First-principles data

[RPBE on r2SCAN geometries] substitutional B on the Ti site in amorphous Ti35Al15N50, site average (remark: not checked against measurements; a learned potential made the glass; some hops don't start from their lowest state; only 2 sites gave a value; sites were chosen for an easy hop of the host's atom): E_m into a neighbouring V_Ti = 0.82 eV
[DFT (r2SCAN)] ruthenium (P6_3/mmc, No. 194), ordered In-for-Ru substitution (1 per 16 Ru sites), Ru15In (P-6m2), uncharged cell, stretched in the [0001] direction with all other strains free to relax (remark: run without spin, though a magnetic state lies lower at the highest stress): spacing of the Ru-Ru neighbours stretched most by the load at 0% strain in tension = 2.658 Å, spacing of the Ru-Ru neighbours stretched most by the load at 1% strain in tension = 2.673 Å, spacing of the Ru-Ru neighbours stretched most by the load at 2.5% strain in tension = 2.699 Å, spacing of the Ru-Ru neighbours stretched most by the load at 5% strain in tension = 2.746 Å, spacing of the Ru-Ru neighbours stretched most by the load at 7.5% strain in tension = 2.817 Å, spacing of the Ru-Ru neighbours stretched most by the load at 10% strain in tension = 2.931 Å
[ωB97M-V/SMD//B3LYP-D4 with 12 explicit outer waters] aqueous-phase [Bi(C2O4)(OH)(H2O)3], pentagonal pyramidal, singlet, ligand bound by 2 carboxyl O; ligand, in any protonation state: oxalate: summed IAO partial charge of the outer waters = 0.06 e
[r2SCAN+rVV10 with HSE06 band edges] orthorhombic antimony selenide, iodine substitutional on selenium, 4c site, 3-fold coordinated by antimony, average site–Sb distance 2.76 Å (remark: a lower state may be missing; this method missed its lab check): (+1/-1) level relative to the valence band maximum = 1.16 eV, (+1/-1) level's depth below the conduction band minimum = 0.25 eV
[DD-r2SCAN] hafnon (hafnium silicate), fluorine substitutional on oxygen, overall spin moment 1 μB when the defect charge is 0, 0 μB when it is -1 (remark: one charge is never the lowest (negative U); such barriers missed their lab check, and real ones can be far lower): electron capture barrier E_b (classical, CCD, initial charge state q = 0) = 0.13 eV, electron capture barrier from Marcus theory (initial charge state 0) = 0.10 eV, E_b (Marcus), hole capture, q = -1 = 1.70 eV
[DFT (r2SCAN)] Ge on Ga's site with added H near the interface of amorphous HfO2 on amorphous InGaZnO4, 2.9 Å into the amorphous InGaZnO4 from interface 1 (remark: one site in one model; shallow levels aren't counted): stable charge state across the a-InGaZnO4 band gap = 2 e
[LAK on r2SCAN geometries] amorphous In-Ga-Zn oxide (In:Ga:Zn = 3:2:1), Zn atom (bonded to 4 O; 3.04 Å from the defect) at interstitial H (charge -1; as a hydroxyl; nearest metals Ga at 2.5 Å, In at 2.6 Å, Zn at 2.6 Å, Zn at 3.0 Å and In at 3.1 Å) (remark: such values missed their lab check; a learned potential made the glass; it may ionize in a larger cell; metals trap two of the electrons, and in HSE06 such forms are almost never as stable as charge +1; includes a lasting rearrangement of the glass): nuclear quadrupole coupling constant C_Q of ⁶⁷Zn = 25.5 MHz
[hybrid DFT (HSE06)] InGaZnO4 (P2/m), Li on Zn's site next to W on In's site, Ga and Zn ordered in rows, charge 0, spin 1, on the In site with 6 O at a mean 2.19 Å, about C1 symmetry, nucleus: Zn with 4 O at 1.96 to 2.03 Å, 3.55 Å from the atom with the most spin (remark: sensitive to the k-mesh; the isotropic part lacks core polarization): smallest-magnitude principal value of the ⁶⁷Zn hyperfine tensor = 2.87 MHz, intermediate-magnitude principal value of the ⁶⁷Zn hyperfine tensor = 2.92 MHz, ⁶⁷Zn principal hyperfine coupling constant (largest in magnitude) = 3.44 MHz
[rev-vdW-DF2] bare Ir(111), ordered monolayer of the alcohol C4H10O (R-OH → RO* + ½ H2, R = butyl), 4.49 molecules per nm², 2 per cell (remark: this kind of calculation missed its lab check; such tilts were far too large): average inclination of the tails to the substrate normal = 42 deg
[r2SCAN+rVV10] clean (111) surface of silver, etch step CF4(g) → CF3 (on 1 Ag) + F (on 3 Ag) (CF4 breaking its C-F bond), surface area of 1.15 nm² per cell: TS Bader partial charge on the reacting Ag atom = 0.13 e, TS Bader partial charge on the reacting C atom = 2.15 e, TS Bader partial charge on the reacting F atom = -0.67 e
[DFT (LDA)] rock salt Zn0.67Mg0.33O with uncompensated vacancies on 4.17% of the O sites, σ = 0, single SQS configuration, Zn32Mg16O46 (remark: not checked against measurements): unit-cell dimension a = 4.189 Å
[LAK on r2SCAN geometries] amorphous mixed oxide of indium, gallium and zinc in the atomic proportions 4:2:3, H atom (neighbours Zn at 1.64 Å (which has 3 O), In at 2.15 Å (4 O); nearest O at 2.78 and 2.79 Å) at an O vacancy holding one H (charge 0; as H on metal; the missing O was bonded to 2 In and 2 Zn; nearest metals In at 1.9 Å, Zn at 2.2 Å, In at 2.3 Å, Zn at 2.3 Å and In at 3.3 Å) (remark: not checked against measurements; a learned potential made the glass; this form is never the stable one in HSE06): one-third of the trace of the ¹H hyperfine tensor = 102 MHz, A_min(¹H) (hyperfine principal value of smallest magnitude) = 100 MHz, intermediate-magnitude principal value of the ¹H hyperfine tensor = 101 MHz, ¹H A-tensor principal value (largest by absolute value) = 106 MHz
[r2SCAN + T-matrix and Boltzmann transport] cubic boron nitride (F-43m, No. 216), interstitial magnesium, neutral charge state, defect density 1×10²⁰ cm⁻³ (remark: this method missed its lab check): drop in κ_lat at T = 300 K = 70 %, excess thermal resistivity at 300 K = 2.8 m K/kW
[ωB97X-D3(BJ)] intermediate of the gas-phase ligand exchange Ni(CH2CHCH2)Cp + Al(N(CH3)2)3 → Ni(N(CH3)2)Cp + Al(CH2CHCH2)(N(CH3)2)2, spin multiplicity 1, containing both the breaking and the forming bonds: scissile Ni–C bond distance = 2.09 Å, Mayer bond order (MBO) of the Ni–C bond cleaved during the reaction = 1.01, scissile Al–N bond distance = 1.96 Å, Mayer bond order (MBO) of the Al–N bond cleaved during the reaction = 0.58, r_Ni–N (bond formed during the reaction) = 1.95 Å, Mayer bond order of the Ni–N bond formed in the reaction = 0.61
[DD-r2SCAN] bixbyite In2O3 (Ia-3), C on O's site, net spin 1 μB at charge +3 and 0 μB at charge +2 (remark: it has rearranged away from the named sites; a lower state was found; one charge is never the lowest (negative U); such values missed their lab check): vertical photoionisation energy for electron release from charge state +2 = 2.50 eV
[r2SCAN+rVV10] a-GeSe, reaction Ge-Se + H2 → Ge-H + H-Se of one molecule with one Ge-Se bond, at one 2.53 Å bond picked for a low transition state, with the attacked Ge bonded to 2 Se and 1 Ge, and the leaving Se to 2 Ge at an angle of 99° to the bond, in the product (remark: a learned potential made the glass): distance between the attacked Ge and the leaving Se = 3.35 Å, distance between the attacked Ge and the attacking H of the molecule = 1.63 Å, H–H separation between the attacking and transferring atoms of the molecule = 2.28 Å, Se(leaving)–H(transferred) distance = 1.48 Å
[HSE06 ΔSCF on r2SCAN+rVV10 geometries] a-Ta2O5 with OH coverage of 4.7 nm⁻², N atom (in C9H17N2Zr; bonded to 2 C and Zr; one of 2 alike) of the adsorbed product of the step O-H* + ZrCp(NMe2)3 → O-Zr(C5H5)(NMe2)2* + HNMe2, θ = 0.79 nm⁻² (remark: not checked against measurements; one small patch, and a learned potential made the glass; the surface is metastable, as it has a lower form; the product may have lower forms): ΔE_B(N 1s) referenced to the mean of 3 N atoms bonded to 2 C and Zr in gas-phase CpZr(NMe2)3 = -0.10 eV
[r2SCAN+rVV10] aminated monoclinic HfO2(001), with 3.8 bridging NH2 and 3.8 bridging OH per nm², band of the symmetric Hf-N stretch of NH bonded to two Hf and Mo (mixed with the antisymmetric Hf-O stretch of O bonded to two Hf and Mo; one mode per cell) at the reacting site after the step N-H* + MoO2Cl2 → N-MoO2Cl* + HCl, 1.1 nm² cell (remark: the product may have lower forms): average interatomic distance in the bonds that stretch = 2.200 Å, axial component of the bond's Cartesian interatomic force constant = 5.4 eV/Å²
[r2SCAN on HSE06 geometries] Si2N2O (Cmc21), N on O's site next to N on O's site, charge +1, spin 1/2, about Cs symmetry, nucleus: Si with 4 N at 1.69 to 1.84 Å, 1.84 Å from the atom with the most spin, mean of 2 alike: spin density integrated over the atom's Voronoi cell = 0.004 electrons
[r2SCAN-D4/SMD//B3LYP-D4] Si–C bond-breaking reaction between H2O and the organosilicate low-k model compound Si(CH3)(OH)2-CH3 in the aqueous phase, 3 additional explicit waters, pure water, dissociative mechanism (remark: this method missed its lab check; no saddle was found, so a constrained structure stands in for it): Gibbs free energy change ΔG on going from the separated reactants to the second TS (Si–O bond formation) at 25 °C = 104.5 kJ mol⁻¹
[DFT (r2SCAN)] BP (F-43m) at 3.12% S occupancy of the P site (1.3×10²¹ S atoms per cm³), periodically doped with neutral impurities, r2SCAN cell parameters from before doping, excluding SOC (remark: the same calculation in HSE06 missed its lab check): computed E_g(charged) − E_g(neutral) for the undoped host with as many extra electrons in jellium = -0.010 eV, electron optical effective mass (undoped host, same electron concentration, jellium background) = 0.413 m_e, unscreened plasma frequency of the undoped host with the same number of electrons in a jellium background = 2.11 eV
[DFT (r2SCAN)] single interstitial Ag atom in a-TaC, largest-void insertion with ionic relaxation, mean of the per-site values (remark: this method missed its lab check; a learned potential made the glass; other atoms move most in some hops; an estimate, as the glass settled further at some sites; the glass settled further at some sites; some hops don't start from their lowest state; single hops understate the barrier to diffusion): insertion energy at the transition state of the easiest hop, with respect to bulk Ag = 2.71 eV
[LDA on r2SCAN+rVV10 geometries] a shorted capacitor of wurtzite Al0.67Sc0.33N (0001) between Ti-ended TiN(111) electrodes, 8 cation planes thick, ordered alloy with zigzag chains of the rarer cation, rock-salt TiN strained to fit the film, abrupt single-domain model, with Mo in place of the metal of the electrode's first plane at its top interface, polarized toward the top interface (remark: not checked against measurements; the electrode is strained by up to 5.6%): internal electric field along the film normal (positive along the polarization) = 5.0 MV/cm
[DFT (r2SCAN)] SiC (P63mc), Mo on Si's site at the Si core of the basal 90° Shockley partial, 4H polytype, Burgers vector 1/3⟨1-100⟩, line along ⟨11-20⟩, glide plane (0001), core structure: glide set, with the single-period reconstruction, one defect per 12.3 Å of line: distance between molybdenum and its closest atom in the bulk, charge 0 = 2.03 Å, net charge on the molybdenum atom from Löwdin population analysis, for the bulk defect with total charge 0 = 0.96 e, Hirshfeld magnetic moment of Mo in the bulk in charge state 0 = 1.46 μ_B, defect-induced volume change upon relaxation in the bulk, charge 0 = 7.7 Å^3